Compound	Symmetry	Theory	Result
BeCd3Se2Te2	Cmm2, No. 35	DFT (PBEsol)	B0 51 GPa
LiBaP	P4/nmm, No. 129	DFT (PBEsol)	c44 19.38 GPa; Hill-averaged Poisson ratio 0.247; speed of sound (longitudinal, polycrystalline) 4.180 km s⁻¹; transverse wave speed cT in a polycrystalline solid 2.423 km s⁻¹; Debye characteristic temperature from elastic data 279.0 K
SrLaCdIn	F-43m, No. 216	r2SCAN meta-GGA	N(E) within ~0.2 eV of EF 0.577 states/eV per atom; average vF 4.044 10⁵ m/s; Drude ħω_p (rms average over x, y and z) 3.149 eV; orientationally averaged ρλ figure of merit 26.98 10⁻¹⁶ Ω m²
RuIr2Zn6Pd3	Cmmm, No. 65	HSE06 hybrid DFT	E_form -0.44 eV/atom